Formula & Space group & System & Functional & Total spin moment per cell [μ_B] & Highest spin moment of any atom [μ_B] \\
\hline
rhombohedral Al2GaO6Sc & R3 & neutral Sc monovacancy, supercell size: 40 atoms & DFT-PBEsol & 3 & 0.431 \\